Computed values

Formula, Space group, System, Functional, "Distance from the In atom to its nearest neighbour, S (charge +1) [Å]", Displacement of the In atom from the lattice site (charge +1) [Å], "Distance from the In atom to its nearest neighbour, S (charge 0) [Å]", Displacement of the In atom from the lattice site (charge 0) [Å], "Distance from the In atom to its nearest neighbour, S (charge -1) [Å]", Displacement of the In atom from the lattice site (charge -1) [Å]
Ge4 S1 Se3, P-1, "Ge-site In, ordered alloy, 2i site coordinated by 1 S and 2 Se, mean distance 2.53 Å", HSE06, 2.55, 0.12, 2.63, 0.19, 2.78, 0.35